DFT results

1. MoF6(ads) on clean Ir(111), molecular adsorption, coverage 0.98 nm⁻²: r2SCAN+rVV10 (remark: partly dissociated, with a bond stretched by over 18%) shortest bond from adsorbate Mo to surface Ir 2.37 Å, shortest bond from adsorbate F to surface Ir 2.03 Å, largest change in Mo-F bond length on adsorption 0.345 Å